InGaZnO$_4$ in the amorphous phase, O atom (neighbours In at 2.07 Å (which has 5 O), Zn at 2.08 Å (4 O), In at 2.12 Å (5 O); 2.0 Å from the defect) at an O vacancy with one H 3.5 Å away (charge -1; as H on metal; the missing O was bonded to 3 In and 1 Zn; the metals nearest to the vacant site are Zn at 1.5 Å, Zn at 1.7 Å, Zn at 1.8 Å, Zn at 2.4 Å and Zn at 3.2 Å)
functional: r²SCAN
remark: such values missed their lab check; a learned potential made the glass; metals trap two of the electrons, and in HSE06 such forms are almost never as stable as charge +1; includes a lasting rearrangement of the glass; the sign means little, as η is near 1
¹⁷O quadrupolar coupling constant C_Q: -2.29 MHz
asymmetry parameter η of the electric field gradient tensor: 0.91

amorphous InGaO_x (In/Ga = 1/1), O atom (bonded to 1 In and 2 Ga; 3.28 Å from the defect) at interstitial H (charge -1; as a hydroxyl; nearest metals Ga at 2.3 Å, Ga at 2.6 Å, In at 2.6 Å, In at 2.9 Å and Ga at 3.1 Å)
functional: LAK on r²SCAN geometries
remark: such values missed their lab check; a learned potential made the glass; metals trap two of the electrons, and in HSE06 such forms are almost never as stable as charge +1; includes a lasting rearrangement of the glass
¹⁷O quadrupolar coupling constant C_Q: 6.05 MHz

amorphous Ga-Zn oxide (Ga:Zn = 2:1), O atom (bonded to 3 Ga; 2.51 Å from the defect) at an O vacancy with one H 2.8 Å away (charge -1; as H on metal; the missing O was bonded to 2 Ga and 1 Zn; the metals nearest to the vacant site are Ga at 1.5 Å, Ga at 1.5 Å, Zn at 2.6 Å, Ga at 3.5 Å and Zn at 3.5 Å)
functional: r²SCAN
remark: such values missed their lab check; a learned potential made the glass; metals trap two of the electrons
¹⁷O quadrupolar coupling constant C_Q: 4.85 MHz
asymmetry parameter η of the electric field gradient tensor: 0.25

amorphous GaZnO_x (Ga/Zn = 1/1), O atom (bonded to 2 Ga and 1 Zn at 1.83 to 2.05 Å) (the lower in coupling of 2 such), pristine, quenched model 5
functional: r²SCAN
remark: such values missed their lab check; a learned potential made the glass
¹⁷O quadrupolar coupling constant C_Q: 5.80 MHz
asymmetry parameter η of the electric field gradient tensor: 0.65

amorphous InGaO_x (In/Ga = 1/5), O atom (bonded to 3 Ga; 2.67 Å from the defect) at an O vacancy holding one H (charge +1; as H on metal; the missing O was bonded to 3 Ga; nearest metals Ga at 1.5 Å, Ga at 1.9 Å, Ga at 3.4 Å, Ga at 3.6 Å and Ga at 3.6 Å)
functional: HSE06 on r²SCAN geometries
remark: such values missed their lab check; a learned potential made the glass; includes a lasting rearrangement of the glass
¹⁷O quadrupolar coupling constant C_Q: 5.32 MHz

amorphous In-Ga-Zn oxide (In:Ga:Zn = 3:1:1), O atom (of a hydroxyl; neighbours Ga at 1.99 Å (which has 6 O), In at 2.21 Å (5 O), In at 2.51 Å (6 O); H at 0.982 Å; 0.98 Å from the defect) at interstitial H (charge +1; as a hydroxyl; nearest metals Ga at 2.4 Å, In at 2.6 Å, In at 2.7 Å, Zn at 2.8 Å and In at 3.0 Å)
functional: r²SCAN
remark: such values missed their lab check; a learned potential made the glass; the sign means little, as η is near 1
¹⁷O quadrupolar coupling constant C_Q: 5.32 MHz
asymmetry parameter η of the electric field gradient tensor: 0.94

amorphous phase of In-Ga-Zn-O with 5:1:6 cation stoichiometry, O atom (bonded to 2 In and 2 Zn at 1.96 to 2.35 Å), pristine, quenched model 5
functional: HSE06 on r²SCAN geometries
remark: such values missed their lab check; a learned potential made the glass
¹⁷O quadrupolar coupling constant C_Q: 2.64 MHz

amorphous InZnO_x (In/Zn = 1/5), O atom (neighbours Zn at 1.90 Å (which has 4 O), Zn at 1.95 Å (4 O), In at 2.06 Å (5 O); 2.81 Å from the defect) at an O vacancy holding two H (charge 0; as two H on metals; the missing O was bonded to 4 Zn; nearest metals Zn at 1.9 Å, Zn at 1.9 Å, Zn at 2.3 Å, Zn at 2.4 Å and Zn at 3.1 Å)
functional: HSE06 on r²SCAN geometries
remark: such values missed their lab check; a learned potential made the glass
¹⁷O quadrupolar coupling constant C_Q: 2.41 MHz
asymmetry parameter η of the electric field gradient tensor: 0.78

amorphous phase of In-Ga-Zn-O with 2:1:3 cation stoichiometry, O atom (bonded to 3 In and 1 Zn; 3.41 Å from the defect) at an O vacancy holding one H (charge +1; as H on metal; the missing O was bonded to 2 In and 2 Zn; nearest metals Zn at 2.0 Å, In at 2.3 Å, In at 2.3 Å, Zn at 3.0 Å and Zn at 3.1 Å)
functional: LAK on r²SCAN geometries
remark: such values missed their lab check; a learned potential made the glass
¹⁷O quadrupolar coupling constant C_Q: 2.04 MHz

amorphous phase of In-Ga-Zn-O with 2:3:1 cation stoichiometry, O atom (bonded to 3 In and 1 Zn; 3.09 Å from the defect) at an O vacancy holding two H (charge +2; as one H on metal and a hydroxyl; the missing O was bonded to 1 In and 2 Ga; nearest metals Ga at 1.9 Å, In at 2.1 Å, Ga at 2.5 Å, In at 3.1 Å and Ga at 3.5 Å)
functional: LAK on r²SCAN geometries
remark: such values missed their lab check; a learned potential made the glass; the sign means little, as η is near 1
¹⁷O quadrupolar coupling constant C_Q: -1.48 MHz

amorphous phase of In-Ga-Zn-O with 3:2:1 cation stoichiometry, O atom (bonded to 2 In and 2 Ga at 1.93 to 2.46 Å), pristine, quenched model 8
functional: HSE06 on r²SCAN geometries
remark: such values missed their lab check; a learned potential made the glass
¹⁷O quadrupolar coupling constant C_Q: 2.87 MHz

amorphous In-Ga oxide (In:Ga = 1:2), O atom (bonded to 1 In and 2 Ga at 1.87 to 2.12 Å), defect-free, quenched sample 8
functional: r²SCAN
remark: such values missed their lab check; a learned potential made the glass
¹⁷O quadrupolar coupling constant C_Q: 5.17 MHz
asymmetry parameter η of the electric field gradient tensor: 0.53

amorphous phase of In-Ga-Zn-O with 4:1:1 cation stoichiometry, O atom (bonded to 3 In; to 4 In without the defect; 2.35 Å from the defect) at an O vacancy (charge +2; the missing O was bonded to 4 In; nearest metals In at 2.0 Å, In at 2.6 Å, In at 2.6 Å, In at 2.7 Å and In at 3.6 Å)
functional: r²SCAN
remark: such values missed their lab check; a learned potential made the glass; includes a lasting rearrangement of the glass
¹⁷O quadrupolar coupling constant C_Q: 2.75 MHz
asymmetry parameter η of the electric field gradient tensor: 0.76

amorphous In-Zn oxide (In:Zn = 1:3), O atom (bonded to 2 In and 2 Zn; 2.75 Å from the defect) at an O vacancy with one H 3.7 Å away (charge -1; as H on metal; the missing O was bonded to 4 Zn; the metals nearest to the vacant site are Zn at 1.3 Å, Zn at 1.7 Å, Zn at 1.7 Å, Zn at 2.8 Å and In at 3.3 Å)
functional: HSE06 on r²SCAN geometries
remark: such values missed their lab check; a learned potential made the glass; it may ionize in a larger cell; metals trap two of the electrons, and in HSE06 such forms are almost never as stable as charge +1; includes a lasting rearrangement of the glass
¹⁷O quadrupolar coupling constant C_Q: -1.95 MHz

amorphous In-Ga oxide (In:Ga = 3:1), O atom (bonded to 4 In; 3.95 Å from the defect) at interstitial H (charge -1; as H on metal; nearest metals In at 1.8 Å, In at 1.9 Å, In at 3.0 Å, In at 3.1 Å and In at 3.1 Å)
functional: r²SCAN
remark: such values missed their lab check; a learned potential made the glass; usually not the lowest form at this charge
¹⁷O quadrupolar coupling constant C_Q: -1.30 MHz
asymmetry parameter η of the electric field gradient tensor: 0.83

amorphous GaZnO_x (Ga/Zn = 1/2), O atom (bonded to 1 Ga and 3 Zn; 2.53 Å from the defect) at interstitial H (charge -1; as H on metal; nearest metals Zn at 1.7 Å, Ga at 1.7 Å, Zn at 2.7 Å, Zn at 3.0 Å and Zn at 3.1 Å)
functional: r²SCAN
remark: such values missed their lab check; a learned potential made the glass; usually not the lowest form at this charge
¹⁷O quadrupolar coupling constant C_Q: 1.94 MHz
asymmetry parameter η of the electric field gradient tensor: 0.26